Computed values

r2SCAN predicts that TaBi4O8Cl (P4/mmm) has a formation energy from the elements of -1.76 eV per atom.
r2SCAN shifted to the HSE06 gap gives MnLi3H7 (Cm) a long-wavelength index of refraction of 1.95, an ε_∞ of 3.79, a refractive index at a wavelength of 589 nm of 1.99, a long-wavelength Δn of 0.089, a birefringence Δn at 589 nm of 0.094 and an Abbe's number of 28.